Calculated properties

an unsupported (011) nanosheet comprising 8 cationic layers of orthorhombic Pca21-Hf₀.₅Zr₀.₅O₂ (polar axis c, Hf and Zr in alternate planes, with 3 H2O taken up on each face and 1 × (H⁺ taken off on the positive face and H⁺ added on the negative face) per 37 Å² cell) was studied in one-shot HSE06 on r2SCAN+rVV10 orbitals and geometries (remark: not checked against measurements), where its specific surface energy (mean of both faces, relative to the crystal and free H2O at 0 K) equals 0.0 J/m^2, its E_rel w.r.t. monoclinic P21/c bulk and H₂O(g) at 0 K equals 58.2 meV per cation and its parent-crystal ΔE vs. bulk monoclinic (P21/c) equals 66.1 meV per cation.
Within PBEsol on r2SCAN+rVV10 geometries, an unsupported (111) nanosheet comprising 4 cationic layers of orthorhombic Pca21-ZrO₂ (polar axis c, 1×2 cell, with 1 × (O²⁻ added on the positive face and O²⁻ taken off on the negative face) per 92 Å² cell) (remark: not checked against measurements) is found to have a specific surface energy (mean of both faces) of 1.2 J/m^2, an energy measured from that of the bulk P21/c monoclinic structure of 488.9 meV per cation, a parent-crystal ΔE vs. bulk monoclinic (P21/c) of 52.3 meV per cation, a (E − E_bare)/N for N charge pairs placed on the film's surfaces of -0.441 eV and an E_vac at the face with positive polarisation charge referenced to E_vac at the face with negative polarisation charge of 0.21 eV.
a T-phase (P42/nmc) HfO₂ (112) film with 8 layers of metal ions and vacuum on both sides (indexed on a 3.6 × 3.6 × 5.2 Å cell, with 1 × (O replaced by 2 F) on each face per 36 Å² cell) was studied in HSE06 on r2SCAN+rVV10 geometries (remark: not checked against measurements; it may have no barrier to the lower form; only metastable), where its specific surface energy (mean of both faces, relative to the crystal and free HF and H2O at 0 K) equals 0.2 J/m^2, its excess energy over the bulk monoclinic (P21/c) polymorph and free HF and H₂O molecules at 0 K equals 207.3 meV per cation, its E(products) − E(reactants) per O replaced by 2 F when the clean slab reacts with HF and liberates H₂O equals -3.409 eV, its unsigned vacuum potential jump ΔV_vac between opposite faces equals 0.02 eV and its shift in bulk-based ionization potential from the bare-slab value (averaged over both surfaces) equals 3.02 eV.